Calculated properties

PET-MAD-S 1.6 (machine-learned potential) gives Cs2GeP2 (space group Ibam) ((100) plane strained biaxially by -3.6%, remaining dimensions unchanged) (remark: without LO-TO splitting) a top zone-centre optical mode of 375 cm^-1.
DFT (r2SCAN) predicts that SnCu5 (space group C2/m) (lattice parameters set to Pt5Sn values) (remark: without LO-TO splitting) has a top zone-centre optical mode of 136 cm^-1.
rVV10 predicts that SnTaTiSe6 (space group P3m1) has a K_0 of 38 GPa.
vdW-DF2 gives Al9Mo2Ti (space group Fmmm) a formation energy per atom of -0.35 eV per atom.
DFT-PBEsol gives AlTiHf2 (space group P4/mmm) a Θ_D (elastic) of 333.2 K.
hybrid DFT (HSE06) predicts that LuBi2O4Cl (space group P4/mmm) has a formation energy per atom of -2.04 eV per atom.
DFT (r2SCAN) gives InLuCsF7 (space group Amm2) an electron effective mass m* of 0.60 m_0.
HSE03 predicts that Ga4NAs3 (space group Amm2) has a volume of 19.8 Å3/atom.